Calculated properties

crystal & system & theory & remark & result \\
\hline
HCOOH* → CHOH* + O* on Ru(0001) precovered with 2.9 tmm nm⁻² & 1.02 nm² cell, tmm: trimethylenemethane & optB88-vdW//rev-vdW-DF2 & the same calculation in rev-vdW-DF2 missed its lab check on clean surfaces' barriers; an adsorbed state may be short-lived; the barrier may be too high, as the path starts above the reactants' lowest state & reverse activation energy relative to the separately adsorbed products 1.21 eV \\
reaction C6H6* → cyclo[CCHCHCHCHCH]* + H* on Ru/Si-terminated CsCl-type RuSi(110) precovered with 14.4 Si per nm² & 0.97 nm² surface supercell & RPBE//rev-vdW-DF2 & the surface itself rearranges & reverse activation energy relative to the separately adsorbed products 1.59 eV \\
surface reaction SiH$_{2}$I$_{2}$(a) → SiHI$_{2}$(a) + H(a) on the Si termination of Mo$_{3}$Si(110) in the presence of 8.9 preadsorbed Si atoms per nm² & 1.35 nm² surface supercell & optB88-vdW//rev-vdW-DF2 & the same calculation in rev-vdW-DF2 missed its lab check on clean surfaces' barriers; an adsorbed state may be short-lived; DFT didn't follow the whole path & reverse activation energy relative to the separately adsorbed products 1.00 eV \\
elementary step N$_{2}$H$_{4}$* + Cl* ⟶ NH$_{2}$NH* + HCl* on Cl-precovered Ir(111) at 7.8 Cl per nm² & 1.03 nm² surface supercell & r2SCAN+rVV10//rev-vdW-DF2 & the same calculation in rev-vdW-DF2 missed its lab check on clean surfaces' barriers; the barrier may be too high, as the path starts above the reactants' lowest state; the layer rearranges into a higher form than its reference, and a lower one may exist; the search may have missed a lower arrangement of the layer & reverse activation energy relative to the separately adsorbed products 0.26 eV \\
the reaction SiH3Cl* → SiH2Cl* + H* on Si-terminated MnP-type RhSi(011) (axes b < a < c) precovered with 12.6 Si per nm² & 1.58 nm² cell & RPBE//rev-vdW-DF2 & the search may have missed a lower arrangement of the layer & reverse activation energy relative to the separately adsorbed products 1.17 eV; apparent activation energy relative to the gas-phase reactant 0.61 eV \\
Si$_{2}$H$_{6}$* → SiH$_{3}$SiH$_{2}$* + H* step on Co/Si-terminated CoSi(100) carrying 2.6 preadsorbed acetylacetonate (acac) ligands per nm² & 1.56 nm² cell, acac: acetylacetonate & rev-vdW-DF2 & this method missed its lab check on clean surfaces' barriers & reverse activation energy relative to the separately adsorbed products 0.66 eV; apparent activation energy relative to the gas-phase reactant -0.36 eV \\